Q: What does PBEsol give for LiHgBiF$_{6}$ (P3, trigonal) (uniaxial strain ε = +1% along [0001])?
A: The min. optical phonon freq. at Γ (imag. as negative) is 53.81 1/cm, the ⟨ε$_{∞}$⟩ is 3.480, the isotropically averaged refractive index n(λ → ∞) is 1.865 and the double refraction (n$_{e}$ − n$_{o}$) is 0.044.

Q: What does r²SCAN give for ordered MoS$_{1.75}$Te$_{0.25}$ (R3m, rhombohedral)?
A: The DOS near E$_{F}$ (about ±0.4 eV) is 0.597 states/eV per atom.

Q: What does PET-OMAD-S (machine-learned potential) give for ordered InP$_{0.6}$As$_{0.4}$ (I$\bar{4}$m2, tetragonal) (remark: without LO-TO splitting)?
A: The highest-frequency Γ mode without LO–TO splitting is 318 1/cm.

Task: estimate the r²SCAN result for Sc$_{2}$InN$_{3}$ (Immm, orthorhombic) (ε = +3% along [100], all other strain components zero).
Answer: calculated direct band gap 2.057 eV